DFT results

Compound  Space group  Theory  Highest spin moment in any atom-centred sphere [μ_B]  Average spin splitting within 1 eV below the valence band maximum [eV]  Mean spin splitting ⟨ΔEs⟩ of the empty bands (lowest 1 eV) [eV]  Maximum current spin polarization [%]  Energy difference E_non-AM − EAM between the most stable non-altermagnetic and altermagnetic orders [meV per magnetic atom]
NbFe2Ir  P4/mmm  r2SCAN meta-GGA  2.46  0.324  0.28  5  29